{"compound": "Y2RhSi3", "space_group": "P6/mmm", "method": "r2SCAN meta-GGA", "Y 4d orbital occupancy per atom": 2.1, "centre of gravity of the occupied Y 4d states with respect to the Fermi energy [eV]": -2.68, "Rh 4d orbital occupancy per atom": 8.5, "centre of gravity of the occupied Rh 4d states with respect to the Fermi energy [eV]": -2.75, "Si 3p orbital occupancy per atom": 3.0, "centre of gravity of the occupied Si 3p states with respect to the Fermi energy [eV]": -3.49}